Within DD-PBE0 on HSE06 geometries, a substitutional Mo impurity at the Ti site (Mo_Ti) in tetragonal SrTiO₃ (I4/mcm) (charge +1, spin 1/2, about C1 symmetry) (remark: some of the distortion may be the host's own) is found to have a net spin magnetization summed over all Mo sites of 0.67 electrons, a net spin magnetization summed over all O sites of 0.19 electrons, a net spin magnetization summed over all Sr sites of 0.01 electrons and a net spin magnetization summed over all Ti sites of 0.13 electrons.